DFT results

LAK predicts that FrRbK2Br2Cl2 (P2/m) (remark: doubtful: it includes the strain energy of another functional's geometry) has an E_mix (ref. FrRbK₂Cl₄ and FrRbK₂Br₄, both P2/m) of 5.281 meV/atom.